{"formula": "Pt₃SeS₅", "case": "substitutional copper on the platinum site (next to 6 S) in a sheet, 1-in-9 replacement", "xc": "DFT-HSE06", "calculated max. energy gap near EF [eV]": 0.963, "calculated E_LUMO − E_HOMO [eV]": 0.786, "total magnetization of the cell [μ_B]": 1, "largest atomic spin magnetic moment [μ_B]": 0.235}
{"formula": "Na₂NiH₄", "sg": "I4/mmm, tetragonal", "case": "neutral sodium vacancy, 35-atom supercell, referenced to the pure elements", "xc": "mBEEF", "remark": "doubtful: it includes the strain energy of another functional's geometry", "defect formation energy [eV]": 0.81}
{"formula": "Mo₆GaSi", "sg": "Pm-3, cubic", "case": "substitutional aluminum on the silicon site, 1-in-4 replacement", "xc": "PBEsol+DMFT", "maximum long-time d-shell magnetic moment in the paramagnetic phase [μ_B]": 0.064, "largest equal-time local magnetic moment of any d shell [μ_B]": 1.751}
{"formula": "RbCrSe₂", "sg": "R-3m, rhombohedral", "case": "neutral interstitial rubidium, periodic cell with 28 atoms", "xc": "MS0", "total magnetization of the cell [μ_B]": 22, "largest atomic spin magnetic moment [μ_B]": 3.230}
{"formula": "TiVGe", "sg": "P4/nmm, tetragonal", "case": "(100) surface plane, d_slab = 10.6 Å", "xc": "DFT (LDA)", "remark": "doubtful: it includes the strain energy of another functional's geometry", "surface formation energy [J/m^2]": 2.78}
{"formula": "YCu₂Si₂", "sg": "I4/mmm, tetragonal", "xc": "DFT-HSE06", "remark": "doubtful: it includes the strain energy of another functional's geometry", "enthalpy of formation [eV/atom]": -0.63}
{"formula": "Pt₅Se₇Te₃", "sg": "P3m1, trigonal", "case": "neutral platinum vacancy (site 1 of 5), periodic cell with 45 atoms", "xc": "BEEF-vdW", "electronic density of states near the Fermi level (within about 0.4 eV) [states/eV per atom]": 0.323}
{"formula": "BeSnPAs", "sg": "I212121", "case": "Nb substituting for Sn, 1 in 8", "xc": "DFT-HSE06", "calculated max. energy gap near EF [eV]": 0.718, "calculated E_LUMO − E_HOMO [eV]": 0.718, "total magnetization of the cell [μ_B]": 1, "largest atomic spin magnetic moment [μ_B]": 0.644}
{"formula": "Mg₁₂InSn₃", "sg": "P4/mmm, tetragonal", "case": "neutral magnesium vacancy (site 5 of 5), 32-atom supercell, referenced to the pure elements", "xc": "DFT-r2SCAN", "remark": "doubtful", "defect formation energy [eV]": 0.61}
{"formula": "L12 VPd₃", "case": "substitutional indium on the vanadium site, 1-in-8 replacement", "xc": "HISS", "largest atomic spin magnetic moment [μ_B]": 2.486}
{"formula": "TiRhPtAu", "sg": "I-4m2", "xc": "PET-MAD-S 1.6 (machine-learned potential)", "enthalpy of formation [eV/atom]": -0.65}
{"formula": "Ga₄Al₃Sb₇", "sg": "R3, rhombohedral", "case": "substitutional germanium on the gallium site (site 2 of 2), 1-in-8 replacement", "xc": "DFT-PBEsol", "substitutional energy [eV]": 1.06}